DFT results

1. tetragonal Mg₂HfO₄ [I4₁/amd, tetragonal], neutral Mg-on-Hf antisite defect (Mg(Hf)), 28-atom cell, from the pure elements: SCAN (remark: doubtful: it includes the strain energy of another functional's geometry) formation energy 8.1 eV
2. Sn2Ge3Te5 [Cm], neutral Cu interstitial, 40-atom cell, from the pure elements: PET-OMat-S (machine-learned potential) formation energy 0.9 eV
3. monoclinic Cd₄Zn₂S₅Te [Cm, monoclinic], neutral Te-on-Cd antisite defect (Te(Cd)) (site 3 of 4), 24-atom cell, from the pure elements: r2SCAN+D3(BJ)-ATM (remark: doubtful: it includes the strain energy of another functional's geometry) formation energy 3.3 eV
4. rhombohedral MgCdIn₄O₈ [R3m, rhombohedral], neutral In vacancy (V(In)) (4-fold site), 28-atom cell, from the pure elements: vdW-DF2 (remark: doubtful: it includes the strain energy of another functional's geometry) formation energy 7.2 eV
5. rhombohedral Sc₃Hf₅N₈ [R3̄m, rhombohedral], neutral Sc-on-Hf antisite defect (Sc(Hf)) (site 2 of 3), 32-atom cell, from the pure elements: r2SCAN meta-GGA (remark: doubtful) formation energy -0.8 eV
6. tetragonal ScNi₂Au [P4/mmm, tetragonal], neutral Au-on-Sc antisite defect (Au(Sc)), 32-atom cell, from the pure elements: HSE06 hybrid DFT (remark: doubtful: it includes the strain energy of another functional's geometry) formation energy 2.2 eV
7. K2Cd2STe2 [C2/m], neutral Te vacancy, 28-atom cell, from the pure elements: DFT-LDA (remark: doubtful: it includes the strain energy of another functional's geometry) formation energy 2.2 eV
8. tetragonal Y₈Ge₅Te [I4̄, tetragonal], neutral Y-on-Ge antisite defect (Y(Ge)) (site 1 of 2), 28-atom cell, from the pure elements: PET-OMat-S (machine-learned potential) formation energy 4.2 eV
9. trigonal Ga₅AlN₂As₄ [P3m1, trigonal], neutral As vacancy (V(As)) (site 3 of 4), 48-atom cell, from the pure elements: r2SCAN-L (remark: doubtful: it includes the strain energy of another functional's geometry) formation energy 2.6 eV
10. Zr2Ti5NiSi8 [Pm], neutral Si vacancy (site 3 of 8), 32-atom cell, from the pure elements: r2SCAN meta-GGA formation energy 1.6 eV
11. CaNiPt3O8 [R-3m], neutral Ca-on-Pt antisite, 26-atom cell, from the pure elements: HSE06 hybrid DFT formation energy -1.8 eV
12. tetragonal Pt₁₂GaSn₃ [P4/mmm, tetragonal], neutral Sn vacancy (V(Sn)) (site 1 of 2), 32-atom cell, from the pure elements: MACE-MPA-0 (machine-learned potential) formation energy 2.5 eV
13. Sr2MnS2F2 [P-4m2], neutral Sr vacancy, 28-atom cell, from the pure elements: r2SCAN meta-GGA (remark: doubtful: it includes the strain energy of another functional's geometry) formation energy 7.8 eV
14. triclinic PbBi₃Fe₃TiO₁₂ [P1, triclinic], neutral Bi vacancy (V(Bi)) (site 2 of 3), 40-atom cell, from the pure elements: HSE06 hybrid DFT (remark: not the ground state; doubtful: two programs disagree under PBEsol) formation energy 6.6 eV
15. rhombohedral YCd₂BiO₆ [R3, rhombohedral], neutral Cd vacancy (V(Cd)) (site 2 of 2), 30-atom cell, from the pure elements: MACE-MPA-0 (machine-learned potential) formation energy 4.7 eV
16. orthorhombic TiTaPt₂Al₄ [Pmm2, orthorhombic], neutral Pt vacancy (V(Pt)) (next to 6 Al, 2 Pt, 2 Ta and 2 Ti), 32-atom cell, from the pure elements: PET-OMAD-S (machine-learned potential) formation energy 3.0 eV